DFT results

When ordered In₀.₅Al₀.₅Sb [C2] is calculated with PBE+D3(BJ), the calculated E_g is 0.53 eV.

When the (112̄0) surface plane of Cu-Zn compound CuZn [R3̄m] (film 5.2 angstroms in thickness) is calculated with DFT (LDA), the mean nearest-neighbour (NN) spacing is 2.435 angstrom, the separation of the film's two opposite outermost atomic planes is 3.884 angstrom and the shortest interatomic contact is 2.393 angstrom.

We ran revPBE on Si_Ga (next to 1 As and 3 P) in Ga₃PAsSb [P3m1] (1 of 12 replaced) (remark: doubtful) and found that its total spin magnetic moment of the cell is 0.333 Bohr magnetons and its highest spin moment of any atom is 0.038 Bohr magnetons.

When the (101̄0) surface plane of 4H-ZnS (film 13.3 angstroms in thickness) is calculated with PET-OMAD-S (machine-learned potential), the surface energy σ is 0.61 J/m2.

We ran PW91 on the (010) surface plane of TiTaSi₄ (titanium tantalum silicide) [Amm2] (film 5.3 angstroms in thickness) (remark: doubtful: it includes the strain energy of another functional's geometry) and found that its surface energy σ is 1.84 J/m2.

When MoGeSi [Cmcm] is calculated with optB88-vdW, the average DOS within approximately ±0.4 eV of the Fermi level is 0.194 states/eV per atom.

We ran LAK on Bi substituting for Si in zinc-blende SiGe [F-43m] (1 in 16) and found that its substitution energy is 1.83 eV.

We ran r²SCAN0 on GeSi5 [Imm2] and found that its calculated largest gap near E_F is 1.991 eV and its calculated energy gap between occupied and unoccupied states is 1.991 eV.

When the (11-20) surface of GaAlSb2 [P3m1] (8.7 Å film) is calculated with DFT-r2SCAN (remark: doubtful: it includes the strain energy of another functional's geometry), the surface energy σ is 0.54 J/m2.

We ran PBE+D3 on a neutral Cd vacancy (site 2 of 2) in MgCdZnO3 [Cm] (36-atom cell) and found that its total spin magnetic moment of the cell is 1.999 Bohr magnetons and its highest spin moment of any atom is 0.383 Bohr magnetons.

When an atomically thin sheet of HfTeS₂ [P2₁/m] (2 ML) is calculated with PBE+D3(BJ) (remark: doubtful: differences from other cells or methods may come from unequal k-meshes, smearings or other settings), the energy of cleavage is 0.54 J/m2.

We ran DFT-HSE06 on MgSnZn₄O₆ (magnesium tin zinc oxide) [Cm] (remark: doubtful: it includes the strain energy of another functional's geometry) and found that its mixing enthalpy with respect to Cm MgZn₂O₃ and Cm SnZn₂O₃ is 33.19 meV/atom.

When the (100) surface plane of Pt2Mo-type VNi₂ [Immm] (film 5.0 angstroms in thickness) is calculated with DFT-r2SCAN, the electron work function is 4.35 eV.

When Al5GaN6 [P31m] is calculated with DFT-PBEsol, the cell length a is 5.409 angstrom, the unit cell dimension c is 5.025 angstrom, the ρ_calc is 3.764 g/cc, the mean nearest-neighbour (NN) spacing is 1.895 angstrom and the shortest interatomic contact is 1.885 angstrom.

We ran AM05 on the (111) surface plane of L12 HfRh₃ (film 4.5 angstroms in thickness) and found that its average DOS within approximately ±0.2 eV of the Fermi level is 1.225 states/eV per atom.

In experiments on AlAs (F-43m), the density is 3.79 g/cm³ (298 K). When rock-salt AlAs [Fm-3m] is calculated with DFT-PBEsol, the cell length a is 5.256 angstrom, the ρ_calc is 4.662 g/cc, the mean nearest-neighbour (NN) spacing is 2.628 angstrom and the shortest interatomic contact is 2.628 angstrom.